First-principles data

PBEsol+D3(BJ) predicts that Ca3PClIBr in Pmmm (remark: doubtful: the cell and its end members may not have kept one structure) has an energy of mixing from Ca3PClBr2 and Ca3PClI2 in the P4/mmm structure of 4.079 meV/atom.